paraelectric CsH2O4P, ε_biax = -1.5% in the (001) plane by PET-MAD-S 1.6 (machine-learned potential) => energy relative to the unstrained structure 1.346 meV atom⁻¹, average in-plane stress (tensile positive) -1.027 GPa
trigonal Hf2SSe2Te (space group P3m1, trigonal), +2.25% [11-20]/[0001] shear strain by PBE+D3(BJ) => energy relative to the unstrained structure 0.539 meV atom⁻¹, shear stress σ_s 0.316 GPa
monoclinic NiPdSi2 (space group P21, monoclinic), P = 12 GPa by PBEsol => unit-cell edge length a 4.409 Å, unit-cell edge length b 4.776 Å, lattice parameter c 4.528 Å, ρ_calc 7.715 g/cm³, average nearest-neighbor distance 2.364 Å
rhombohedral C3Mo2Ti2 (space group R3m, rhombohedral) by PET-OMat-S (machine-learned potential) => elastic constant C44 56.65 GPa, VRH Poisson's ratio 0.314, longitudinal wave speed c_L in a polycrystal 7.082 km s⁻¹, speed of sound (shear waves, polycrystal) 3.691 km s⁻¹, elastic-constant Debye temperature T_D 545.8 K
orthorhombic CGeSi2 (space group Pmm2, orthorhombic) by PBEsol => mean density of states in a window of roughly ±0.2 eV centred on E_F 0.153 states/eV per atom, average band velocity magnitude at E_F 5.010 10⁵ m/s
orthorhombic AlN3ScY (space group Imm2, orthorhombic) by MACE-MPA-0+D3(BJ) (machine-learned potential) => volume per atom 11 Å³ per atom
orthorhombic C2MoTa (space group Pmm2, orthorhombic), fixed WMoC2 cell by r2SCAN => calculated E_g 0.0 eV
W5Mo2 (space group I4/mmm), +2.4% biaxial strain in the (001) plane, other dimensions held by PBE => mean density of states in a window of roughly ±0.2 eV centred on E_F 0.531 states/eV per atom, energy relative to the unstrained structure 36.65 meV atom⁻¹, average in-plane stress (tensile positive) 14.66 GPa